Simulation summary

At the PBEsol level, a 2D form of GeC (germanium carbide) (uniaxially strained by +1.6% along a shortest lattice vector, transverse dimensions unchanged) shows a lowest optical phonon frequency at Γ (imaginary shown as negative) of 288.8 cm-1.
According to PET-OMAD-S (machine-learned potential), Cd2AsCl (R3m) (+1.6% biaxial strain in the (0001) plane) has a lowest optical phonon frequency at Γ (imaginary shown as negative) of 28.98 cm-1.
According to WC, ordered Cd0.5Zn0.5Te (R3m, No. 160) has a lowest optical phonon frequency at Γ (imaginary shown as negative) of 27.21 cm-1.
According to SevenNet-l3i5 (machine-learned potential), PbSnO2S (I4mm) has a lowest optical phonon frequency at Γ (imaginary shown as negative) of -129.6 cm-1.
According to SevenNet-l3i5 (machine-learned potential), ordered Cd0.5Mg0.5S0.75Te0.25 (Pmmm, No. 47) has a lowest optical phonon frequency at Γ (imaginary shown as negative) of -70.73 cm-1.
According to PBE, a sheet of GaS (+2.4% biaxial strain in its plane) has a lowest optical phonon frequency at Γ (imaginary shown as negative) of 68.13 cm-1.
At the LDA level, a 2D form of NbSe2 (niobium diselenide) (-0.75% in-plane biaxial strain) shows a lowest optical phonon frequency at Γ (imaginary shown as negative) of 129.4 cm-1.
According to GFN1-xTB (tight binding), CuPt-ordered Ga0.5Al0.5As (R3m, No. 160) (-4.5% uniaxial deformation along [0001], cell otherwise fixed) has a lowest optical phonon frequency at Γ (imaginary shown as negative) of 32.56 cm-1.
At the PET-MAD-S 1.6 (machine-learned potential) level, cubic potassium antimonide (Fm-3m, No. 225) shows a lowest optical phonon frequency at Γ (imaginary shown as negative) of 61.42 cm-1.
According to PET-OMat-S (machine-learned potential), Fe2CoPt2Ni3 (Pmm2, No. 25) has a lowest optical phonon frequency at Γ (imaginary shown as negative) of 98.10 cm-1.
At the PET-MAD-S 1.6+D3(BJ) (machine-learned potential) level, a 2D form of WSTe (+0.5% in-plane biaxial strain) shows a lowest optical phonon frequency at Γ (imaginary shown as negative) of 149.6 cm-1.
At the PBE level, Pb2SnTiO6 (R3m, No. 160) shows a lowest optical phonon frequency at Γ (imaginary shown as negative) of -90.67 cm-1, an average high-frequency dielectric constant of 6.638, a n_∞ (orientational average) of 2.576 and a birefringence (n_e − n_o) of -0.041.
According to PET-MAD-S 1.6 (machine-learned potential), Pt2PbSi (Pmc21) has a lowest optical phonon frequency at Γ (imaginary shown as negative) of 42.74 cm-1.
According to SevenNet-0 (machine-learned potential), TiSiC2 (P3m1) has a lowest optical phonon frequency at Γ (imaginary shown as negative) of 60.11 cm-1.
According to MACE-MPA-0 (machine-learned potential), In4P2AsSb (P-4m2) (-1.5% biaxial strain in the (001) plane) has a lowest optical phonon frequency at Γ (imaginary shown as negative) of 44.04 cm-1.
At the PBE level, HgSO4 (F-43m) shows a lowest optical phonon frequency at Γ (imaginary shown as negative) of -148.9 cm-1.